Computed values

substitutional N on an O site near the amorphous HfO2/amorphous InGa3Zn2O8 interface, 1.5 Å into the amorphous InGa3Zn2O8 from interface 1, at a site bonded to 2 Ga + 1 Hf by HSE (remark: one site in one model; a metastable level; the glass itself may hold the carrier; this method missed its lab check; includes rebonding) → E − EV of amorphous InGa3Zn2O8 for the vertical 0 → -1 transition 3.45 eV, Franck-Condon relaxation energy in charge state -1 after the vertical transition from 0 1.44 eV, E − EV of amorphous InGa3Zn2O8 for the vertical -1 → 0 transition 0.71 eV, Franck-Condon relaxation energy in charge state 0 after the vertical transition from -1 1.30 eV, ΔQ between the relaxed geometries of charge states 0 and -1 8.1 amu^½ Å